First-principles data

At the optB88-vdW//rev-vdW-DF2 level, the reaction TiCp2(NH)* → TiCp2* + NH* on N/Ti-terminated TiN(100) (remark: this method puts whole depositions too far uphill) shows a reaction energy E_rxn, non-interacting separate adsorbates of 2.11 eV. According to G0W0@ωB97X-D3(BJ)//ωB97X-D3(BJ), gaseous AlOCl2 (name: dichlorooxoaluminium) (remark: not checked against measurements) has a binding energy of occupied level 13, counted from the highest, with levels of like energy grouped of 16.1 eV, a binding energy of occupied level 14, counted from the highest, with levels of like energy grouped of 25.8 eV, a binding energy of occupied level 15, counted from the highest, with levels of like energy grouped of 29.0 eV and a binding energy of occupied level 16, counted from the highest, with levels of like energy grouped of 31.1 eV. According to LAK on r²SCAN geometries, crystalline InGaZnO4 (R3m) at a substitutional Sc doping level of 1.4×10²¹/cm³ (Ga-site fraction 11.1%) (crystal with Ga and Zn in separate layers, periodic array of neutral dopants, at the undoped r2SCAN lattice, no spin-orbit coupling) (remark: not checked against measurements) has a conduction electron group velocity as a fraction of the undoped band's at the filling level for one electron per dopant atom, corrected for folding by the dopant superlattice of 0.99, a spectral weight of the unfolded conduction band at the level corresponding to one electron per dopant of 97 %, a proportion of conduction-band wavefunction weight on Sc sites at EF assuming one electron per dopant of 0.8 % and a site-projected conduction-band weight (replaced atom, before doping, at the level reached with one electron per dopant) of 1.9 %. At the HSE level, a pair made of the carbon vacancy and a vanadium-for-silicon substitution in 4H-SiC (on the hexagonal site of C and the quasi-cubic site of Si, net spin 0 μB at charge -1 and 1 μB at charge -2, in a metastable form at charge -1) (remark: may be a broken-symmetry spin state; a lower electronic state was found; such values missed their lab check) shows a spectral width of the emission at T = 0 K (e⁻ capture, initial q = -1) of 0.38 eV and an emission linewidth at 0 K for hole capture by the -2 charge state of 0.37 eV. At the r²SCAN level, a freestanding 0.66 nm (112) film of NbP in I41md, tetragonal (6 atomic layers, unlike faces with the top one Nb-terminated, with 3.4 N atoms/nm² adsorbed in an ordered layer on the top face, 300 K, current along [1-10]) (remark: not checked against measurements; magnetic here, unlike the bulk, perhaps spuriously; functionals differ widely on its moments) shows a ballistic conductance per unit width of 2.10 G₀/nm, a ballistic conductance per unit cross-sectional area of 0.248 ×10¹⁵ S/m², a per-area ballistic conductance ratio (G/A)/(G/A)_bulk of 3.75, a conductivity ratio σ/σ_bulk assuming equal, constant relaxation times of 1.37, a fraction of the ballistic conductance carried by the more conductive spin channel of 56 % and a G_bal/G_bal,clean along the same crystal direction of 1.74. According to r²SCAN, LiNbO3(10-11) in R3c, rhombohedral (LiNbO3-type structure, 16.9 Å slab, with a stepped cut in a cell of 5.50 × 9.11 Å at 94°, on one of the slab's two faces, for the Li atom 1.09 Å below the outermost atom) (remark: may depend on the slab's thickness; the slab may have begun to change phase, so it may depend on the thickness) has a partial charge from Bader analysis of 0.91 e and a nearest Li–O separation of 1.936 angstrom. According to GGA-PBEsol, the band of the bend of OH bonded to Ga and In (mixed with the bend of OH bonded to two Zn; the 3rd highest in wavenumber of 4 such; one mode per cell) at the reacting site after the step O-H* + O-WF5* → (O)2WF4* + HF (earlier: WF6 binds at O-H and loses F as HF) on amorphous InGaZnO4 surface model (OH coverage = 6.9 nm⁻²) (1.2 nm² cell) (remark: not checked against measurements; one small patch, and a learned potential made the glass; the product may have lower forms) has an infrared band strength per cell for out-of-plane polarisation of 1.2 km/mol. According to r²SCAN+rVV10, a free-standing (111) film of 6 cation layers cut from polar orthorhombic (Pca21) Hf0.5Zr0.5O2 (polar axis c, Hf and Zr in alternate planes, with 1 × (OH⁻ added on the positive face and H⁺ added on the negative face), doped with 1 Ti for Hf per 45 Å² cell, dopants in the outermost cation layer at the polarization's negative face) (remark: not checked against measurements; sensitive to the arrangement of H; the k-mesh can miss a band edge) has an ionization potential (IP) on the positive-polarization side of 6.58 eV, an IP on the negative side of the polarization of 6.06 eV, an EA (positive polar face) of 3.57 eV, a χ (P⁻ surface) of 3.05 eV and a computed band-gap energy (counting any surface states) of 3.01 eV. According to ωB97X-D3(BJ), the gas-phase reaction between Cu(acac)2 and SiH2I2 that forms Cu(acac)I and SiH2IOC(CH3)(CHC(CH3)(O)) (acac: acetylacetonate) has a Cu–O bond distance (reacting bond, first reactant) of 1.92 angstrom, a BO_Mayer(Cu–O) of the reacting bond in reactant 1 of 1.16, a first reactant's Hirshfeld charge on copper of 0.65 e, a reacting Si-I bond distance in reactant 2 of 2.41 angstrom, a Mayer bond order of the reacting Si-I bond in the second reactant of 1.18 and a Hirshfeld (stockholder) charge of silicon in the second reactant of 0.24 e. According to r²SCAN-D4//ωB97X-D3(BJ) (ωB97X-V for some structures), the gas-phase oxidative addition Ru(cymene) + CH3OH → RuH(cymene)(CH3O) (cymene: p-cymene) (remark: the same calculation in ωB97M-V missed its lab check on activation energies) has a singlet TS enthalpy relative to isolated reactants (T = 298 K) of -42.8 kJ mol⁻¹. At the RPBE on r²SCAN geometries level, an added In atom in a-Ni55W45 (relaxed from the largest voids, mean over sites) (remark: the same calculation in r2SCAN missed its lab check; a learned potential made the glass; other atoms move most in some hops; some hops end in hardly any well; single hops understate the barrier to diffusion) shows an energy barrier of the most facile single hop of 2.04 eV. According to r²SCAN+rVV10, a gain peak (mostly the bend of NH bonded to N and Ru) in the infrared difference spectrum (after less before, reacting groups only, field normal to the surface, 20 cm-1 line width) of the step O-Ru(EtCp)* + N2H4 → O-Ru(NHNH2)* + EtCpH (earlier: Ru(EtCp)(dmpd) binds at O-H and loses dmpd as Hdmpd; dmpd = 2,4-dimethylpentadienyl) on OH-terminated α-cristobalite SiO2(101) with 4.9 single Si-OH groups per nm² (1.6 nm² cell) (remark: not checked against measurements; the product may have lower forms) has an IR intensity gain per cell, expressed as a single line of equal peak height of 4.5 km/mol. At the rev-vdW-DF2//r²SCAN+rVV10 level, the reaction O-H* + O-AlMe2* → (O)2AlMe* + CH4 (later ligand exchange; following O-H* + AlMe3 → O-AlMe2* + CH4; the grafted Al is bonded to one O and one OH of the surface) on hydroxylated monoclinic HfO2(-111), with 2.3 terminal OH and 2.3 bridging OH per nm² (1.31 nm² cell) (remark: r2SCAN+rVV10 missed its lab check on barriers) shows an activation energy Ea of 1.23 eV and an Ea,rev (from adsorbed products) of 1.16 eV. According to rev-vdW-DF2, an ordered monolayer of the thiol C6H6S (R-SH → RS* + H*, R = phenyl, H* on a surface anion) on adsorbate-free rutile-type SnO2(110) (4.66 molecules per nm², 2 per cell) (remark: sensitive to the slab's thickness) has an average number of bonds formed with the substrate of 1 per molecule and a bond length ⟨r(S_mol–Sn_surf)⟩ of 2.60 angstrom. At the binary-encounter-Bethe (BEB) theory on G0W0 levels//ωB97X-D3(BJ) level, gaseous RuBr (name: ruthenium monobromide) (remark: not checked against measurements) shows a Maxwellian electron-impact ionization rate coefficient at Te = 2 eV of 9e-16 m³/s, a Maxwellian electron-impact ionization rate coefficient at Te = 3 eV of 5.5e-15 m³/s, a Maxwellian electron-impact ionization rate coefficient at Te = 5 eV of 2.7e-14 m³/s and a Maxwellian electron-impact ionization rate coefficient at Te = 10 eV of 1.1e-13 m³/s. According to HSE06 on r²SCAN geometries, a Ga atom (bonded to 5 O; to 4 O without the defect; 3.49 Å from the defect) at interstitial H (charge +1; as a hydroxyl; nearest metals Zn at 2.3 Å, Zn at 2.4 Å, Ga at 2.4 Å, Ga at 2.5 Å and In at 3.0 Å) in In-Ga-Zn oxide (amorphous, 2:3:1 metal atomic ratio) (remark: such values missed their lab check; a learned potential made the glass) has a ⁷¹Ga quadrupolar coupling constant C_Q of 15.4 MHz. At the r²SCAN level, interstitial Zn in MoC in P-6m2 (remark: not checked against measurements) shows a Zn defect formation energy (reference: elemental bulk Zn) of 6.57 eV. At the r²SCAN on HSE06 geometries level, a pair made of the lanthanum vacancy and a hafnium-for-lanthanum substitution (V(La)–Hf(La)) in A-type La2O3 (charge -3, spin 1/2, about C1 symmetry, nucleus: La with 7 O at 2.38 to 2.82 Å, with the most spin) (remark: not fully relaxed; probably depends on the cell's size) shows an integrated spin magnetization in the atom's Voronoi volume of 0.104 electrons. At the rev-vdW-DF2 on r²SCAN+rVV10 geometries level, the reaction Al-N + NH3 → Al-NH2 + H-N of one molecule with one Al-N bond in non-crystalline Al3O3N (at one 2.04 Å bond picked for a low transition state, with the attacked Al bonded to 1 O and 3 N, and the leaving N to 4 Al at angles of 107°, 110° and 112° to the bond) (remark: barely checked against measurements; a learned potential made the glass; other bonds change too; probably about 0.2 eV too low, to judge by coupled cluster on molecules; the search is unsure in glasses with a metal) shows a transition-state energy relative to the gas-phase molecule and pristine glass of 1.35 eV. According to B3LYP-D4/C-PCM, the intermediate in the aqueous oxidation of the Si-H bond of SiH(OH)2-H by HO2⁻ (3 further explicit waters, etchant at 1 mol/L, multistep oxidation; at this point: adduct) has a Si–H_LG distance (LG: leaving group) of 1.494 angstrom. At the HISS level, V_Ga near the interface of Al2SiO5 with the (0001) face of GaN (3.5 Å into the GaN from interface 1, the Ga face, (0001), of GaN against Al2SiO5) (remark: one site in one model; a metastable level in HSE06; the same calculation in HSE06 missed its lab check) shows an ε(0/-1) − E_VBM, GaN of 2.03 eV and an ε(-1/-2) − E_VBM, GaN of 2.34 eV. At the dielectric-dependent range-separated hybrid r²SCAN level, Se-site substitutional NO in a single layer of InSe in vacuum (remark: such values missed their lab check) shows a (+/0) donor level above the valence band of 1.02 eV, a (+/0) donor level below the conduction band of 2.16 eV, a (+1/0) charge transition level relative to the vacuum level of -5.92 eV, a (0/-) acceptor level above the valence band of 1.61 eV, a (0/-) acceptor level below the conduction band of 1.57 eV and a (0/-1) charge transition level relative to the vacuum level of -5.34 eV. At the r²SCAN level, an added Rh atom in a-La2Si2O7 (charge 0, mean over cells) (remark: a learned potential made the glass) shows a Bader atomic charge of Rh at the migration starting point of 0.10 e, a total magnetisation at the starting point of the migration path of 1 Bohr magnetons, a nearest-neighbour distance of Rh in the initial state of migration of 2.01 angstrom and a deformation energy of the glass, initial site of the hop of 0.79 eV. At the PBEsol with a finer k-mesh on r²SCAN+rVV10 geometries level, a tetragonal P4mm PbZr0.5Ti0.5O3(001) slab between two TiN(001) contacts held at the same potential (17 cation planes thick, ending in PbO, ordered alloy, rock-salt TiN strained to fit the film, abrupt single-domain model) (remark: the same calculation in r2SCAN+rVV10 missed its lab check; the electrode is strained by up to 5.5%; sensitive to spin; a band edge is near the Fermi level in r2SCAN+rVV10, so carriers may spill into the film; electrons in the film probably pin an interface's barrier; includes any change in the interface's bonding) shows a Φn(P away from electrode) − Φn(P toward electrode) of -0.41 eV. At the rev-vdW-DF2 level, the band of the antisymmetric Pt-C stretch of CH3 bonded to Pt (one mode per cell) at the reacting site after the step Pt(MeCp)Me3 → C9H15Pt* + H* (Pt(MeCp)Me3 dissociates at a C-H bond of the ring's methyl) on Ir(111)-(2×2)-O (fcc hollow, 1/4 ML) (1.0 nm² cell) (remark: such values missed their lab check in r2SCAN+rVV10; the product may have lower forms) shows a harmonic wavenumber of 540 1/cm. At the r²SCAN level, phosphorus in an interstitial position (P(i)) in AlAs (remark: the guest may have taken a host atom's site) shows a dNN(P–Al) at q = +3 of 2.43 angstrom. At the rev-vdW-DF2 level, the reaction CoCp(CO)2* → CoCp(CO)* + CO* on Co/Si-terminated CoSi(100) precovered with 6.4 Cl per nm² (1.56 nm² cell) (remark: this method missed its lab check on clean surfaces' barriers; the barrier may be too high, as the path starts above the reactants' lowest state; any barrier to entering the layer is left out) shows an ETS − E(gas-phase reactant) of -0.36 eV. At the LC-ωPBE-D3(BJ)/SMD//B3LYP-D4 level, the aqueous reaction CH3C(O)OOH + H10Si5 (SMILES [SiH2]1[SiH2][SiH2][SiH2][SiH2]1) → CH3COOH + H10OSi5 (SMILES O1[SiH2][SiH2][SiH2][SiH2][SiH2]1) (undissociated molecules at 1 mol/L in pure water, no explicit solvent) (remark: checked against only a few measurements) shows a change in Gibbs energy on reaction at 25 °C of -482.3 kJ mol⁻¹. At the transition-state theory on r²SCAN+rVV10 level, the reaction N-SiBr3* + NH3 → N-SiBr2(NH2)* + HBr (co-reactant's ligand exchange; following N-H* + SiBr4 → N-SiBr3* + HBr; the grafted Si is bonded to one NH of the surface) on β-Si3N4(0001) with 6.0 NH2 and 6.0 NH per nm² (1.50 nm² cell) (remark: this method missed its lab check on barriers; the products lie above the transition state) shows a decadic logarithm of the rate of passage over the barrier (s⁻¹ per empty site) starting from gas at 1 Torr and 100 °C of -0.9, a decadic logarithm of the rate of passage over the barrier (s⁻¹ per empty site) starting from gas at 1 Torr and 200 °C of -0.2, a decadic logarithm of the rate of passage over the barrier (s⁻¹ per empty site) starting from gas at 1 Torr and 300 °C of 0.2, a decadic logarithm of the rate of passage over the barrier (s⁻¹ per empty site) starting from gas at 1 Torr and 400 °C of 0.6, a log10 k for the surface reaction of the adsorbed reactant (k in s⁻¹, 100 °C) of 6.3 and a log10 k for the surface reaction of the adsorbed reactant (k in s⁻¹, 200 °C) of 7.9. At the r²SCAN+rVV10 level, the ligand transfer F* + Al(CH3)3 → CH3* + AlF(CH3)2, which hands CH3 to the added Al atom (originally bonded to 5 F; already with 2 CH3 in place of as many F) on α-AlF3(01-12) with one extra AlF3 formula unit (1.92 nm² cell) (remark: not checked against measurements) shows an adsorption energy E_ads prior to reaction, with negative values for exothermic adsorption of -2.00 eV and a reaction energy from the separated reactants to the separated products, in the surface's lowest form found of 0.88 eV. According to PBEsol ΔSCF on r²SCAN+rVV10 geometries, a surface Ta atom (bonded to 5 N, and to I of the adsorbate; 0.6 Å below the adsorbate-free surface's top heavy atom; one of 2 alike) beside intact adsorbed SiH2I2 on distorted cubic TaN(100) without adsorbates (coverage 0.65 per nm²) (remark: its lab check passed, but had no case like this; the thin slab distorts; the surface is metastable, as it has a lower form; the slab is probably too thin, so it may be 0.4 eV off; at best metastable, as a reacted form is lower) has a ΔEB(Ta 4f7/2) relative to the substrate line of -0.18 eV. At the r²SCAN+rVV10//rev-vdW-DF2 level, the gas–solid reaction Pt(CH3)2(CO)2(g) + H2(g) -> Pt(s) + 2 CO(g) + 2 CH4(g) (remark: this method missed its lab check, putting depositions too far uphill) shows an electronic energy of reaction of -0.86 eV, a ΔrG at 200 °C, pi = 1 bar for every gas of -2.01 eV, a ΔrG at 300 °C, pi = 1 bar for every gas of -2.25 eV and a ΔrG at 400 °C, pi = 1 bar for every gas of -2.48 eV.